- gaseous Mo(CO)5(PH3): PBE0-D3(BJ) dipole moment 3.79 D, HOMO energy -6.73 eV, calculated HOMO-LUMO gap 5.05 eV, zero-point energy 181.4 kJ/mol, standard entropy at 298 K 528 J/(mol K), harmonic wavenumber of the strongest infrared band 2071 cm-1
- AlH2(N(CH3)2)* → AlH2* + N(CH3)2* on the Mo(110) surface: rev-vdW-DF2 (remark: this method missed its lab check) activation barrier from the adsorbed reactant 0.47 eV, energy of the transition state relative to the gas-phase reactant -2.71 eV
- AlAs (aluminum arsenide) (F-43m), intrinsic-type stacking fault on the (111) plane, 3% compressive strain normal to the plane, including the work done against the constant normal stress: r2SCAN (remark: not checked against measurements) fault energy 40.6 mJ/m²
- gas-phase reaction Al(CH3CH(CH2)CH3)2(hfac) → Al(CH3CH(CH2)CH3)2 + hfac, hfac: hexafluoroacetylacetonate: r²SCAN+rVV10//PBE0-D3(BJ) (remark: not checked against measurements) reaction enthalpy at 298 K 575.9 kJ/mol
- gaseous Si(OCH3)3(CH2CH2CH2): ωB97M-V//ωB97X-D3(BJ) ground-state spin multiplicity 2
- CoSi (cobalt monosilicide) (P2_13), Re_Si: r²SCAN + defect scattering theory (remark: not checked against measurements; only the initial slope, as a whole at.% may add far less; may not be converged with the cell's size) residual resistivity in the dilute limit 539 μΩ cm per at.%
- the gas-phase dissociation SiHMe2 → SiMe2 + H: ωB97M-V//ωB97X-D3(BJ) (remark: not checked against measurements) bond dissociation energy at 0 K 2.67 eV
- amorphous HfO2 with 6.7 OH/nm², reaction [CH3S]* + Hf(NMe2)4 → NMe2* + [CH3S]Hf(NMe2)3 (Hf(NMe2)4 = tetrakis(dimethylamido)hafnium) at a full inhibitor layer of methanethiol (bound by MeSH + OH* → CH3S* + H2O; 3.3 per nm²), cell footprint 1.19 nm²: ωB97M-V//r²SCAN+rVV10 (remark: not checked against measurements; one patch of a glass that a learned potential made; the separated products may be too high) reaction energy (from the separated reactants to the separated products) -0.09 eV
- threefold-coordinated Si atom bonded to two Si and one O, close to the Al2O3/Si(001) interface, 0.6 Å below the upper Al2O3/Si(001) interface (interface 1), in the Si: HISS (remark: one site in one model; shallow levels aren't counted) stable charge with the Fermi level at the VBM of Si 1 e, stable charge with the Fermi level at the CBM of Si -1 e
- amorphous InGaZnO4, O atom (bonded to 3 In and 1 Zn; 2.77 Å from the defect) at an O vacancy holding two H (charge +2; as one H on metal and a hydroxyl; the missing O was bonded to 3 In and 1 Zn; nearest metals In at 1.8 Å, Zn at 2.0 Å, In at 2.4 Å, In at 2.6 Å and Ga at 3.5 Å): r2SCAN (remark: such values missed their lab check; a learned potential made the glass; includes a lasting rearrangement of the glass) quadrupole coupling C_Q of ¹⁷O 2.80 MHz, field-gradient asymmetry η 0.68
- amorphous multicomponent oxide with In, Ga and Zn cations in a mole ratio of 10:1:1, O atom (bonded to 3 In at 2.09 to 2.14 Å), sample 3, generated by quenching, no defect introduced: HSE06 on r²SCAN geometries (remark: such values missed their lab check; a learned potential made the glass) quadrupole coupling C_Q of ¹⁷O 5.09 MHz
- gaseous Mo(CH3O)(OH)Cl2: ωB97M-V//ωB97X-D3(BJ) (remark: the singlet is spin-contaminated, so the true gap may be twice this) energy of the singlet relative to the triplet 35.7 kJ/mol
- β-Ga2O3 (C2/m), C on O's site, on the O site with 3 Ga neighbours at a mean 1.91 Å, net spin 1 μB at charge +3 and 0 μB at charge +2, in a metastable form at charge +3: DD-r²SCAN (remark: it has rearranged away from the named sites; one charge is never the lowest (negative U); such barriers missed their lab check, and real ones can be far lower) Marcus capture barrier (electron capture at charge +3) 0.44 eV
- isolated slab with 6 metal-atom layers built from bulk ferroelectric Pca21 Hf0.5Zr0.5O2 in the (001) orientation, polar axis c, Hf and Zr in alternate planes, in-plane lattice relaxed, with areas as cut, with 1 × (OH⁻ added on the positive face and H⁺ added on the negative face) per 26 Å² cell: r²SCAN+rVV10 (remark: not checked against measurements) mean cation Bader charge in cation layer 1 (counted from the polarization's positive face) 2.63 e, mean cation Bader charge in cation layer 2 (counted from the polarization's positive face) 2.67 e, mean cation Bader charge in cation layer 3 (counted from the polarization's positive face) 2.67 e, mean cation Bader charge in cation layer 4 (counted from the polarization's positive face) 2.67 e, mean cation Bader charge in cation layer 5 (counted from the polarization's positive face) 2.67 e, mean cation Bader charge in cation layer 6 (counted from the polarization's positive face) 2.62 e
- H2 adsorbate on the Co/Si-terminated CoSi2(110) facet: optB88-vdW//rev-vdW-DF2 (remark: the same calculation in rev-vdW-DF2 missed its lab check on binding energies) harmonic free energy of adsorption at 10 Pa (200 °C) 0.64 eV, harmonic free energy of adsorption at 10 Pa (300 °C) 0.84 eV, harmonic free energy of adsorption at 10 Pa (400 °C) 1.04 eV
- amorphous multicomponent oxide with In, Ga and Zn cations in a mole ratio of 1:1:2, Zn atom (neighbours O at 1.98, 1.99 and 2.01 Å; H at 1.67 Å; nearest metal Zn at 2.73 Å; 1.67 Å from the defect) at an O vacancy holding one H (charge +1; as H on metal; the missing O was bonded to 1 In, 1 Ga and 2 Zn; nearest metals Zn at 1.9 Å, Zn at 1.9 Å, In at 2.3 Å, Ga at 2.9 Å and Ga at 3.6 Å): r2SCAN (remark: not checked against measurements; a learned potential made the glass; without the cell's charged background, about 0.2 eV higher per unit of positive charge; with the core hole its sign may differ) initial-state Zn 1s binding-energy shift (relative to its element's mean in the defect-free film) 0.71 eV, initial-state Zn 1s binding-energy shift (relative to the same atom without the defect) 0.64 eV